DFT results

Zr4AuGa [I422]
functional: HSE06
volume: 20.7 Å³ per atom

LaYCo [Immm], +1.6% [100] uniaxial strain
functional: PBEsol
volume: 24.8 Å³ per atom

W10AgAu [C2/m]
functional: r2SCAN-L
volume: 16.4 Å³ per atom

In2Al3P5 [I-4m2], pressure: 1 GPa
functional: PBEsol
volume: 22.0 Å³ per atom